NbSnS3Se (P3m1) by PBE+D3(BJ) → density of states within about 0.2 eV of the Fermi energy 0.521 states/eV per atom
BiPb (C2/m), -0.8% biaxial strain parallel to (001) by DFT-PBE → density of states within about 0.2 eV of the Fermi energy 0.564 states/eV per atom, E_strain 0.098 meV per atom, ⟨σ∥⟩ (tension positive) -0.040 GPa